Simulation summary

## monoclinic hafnium oxide, (Mg$_{\mathrm{Hf}}$–S$_{\mathrm{O}}$) defect complex, charge +1, spin 1/2, on the O site with 3 Hf at a mean 2.08 Å, about C1 symmetry
r²SCAN on HSE06 geometries results
remark: this charge is never the stable one
total spin population on the Hf atoms: 0.03 electrons
total spin population on the Mg atoms: 0.00 electrons
total spin population on the O atoms: 0.40 electrons
total spin population on the S atoms: 0.58 electrons

## ordered Hf$_{0.5}$Zr$_{0.5}$O$_{2}$ (space group Pc), (N$_{\mathrm{O}}$–Y$_{\mathrm{Zr}}$) defect complex, polar orthorhombic phase, Hf and Zr in alternate (001) planes, charge +3, spin 1/2, on the O site with 1 Hf and 2 Zr at a mean 2.11 Å, about C1 symmetry
HSE06 results
total spin population on the Hf atoms: 0.01 electrons
total spin population on the N atoms: 0.55 electrons
total spin population on the O atoms: 0.41 electrons
total spin population on the Y atoms: 0.02 electrons
total spin population on the Zr atoms: 0.01 electrons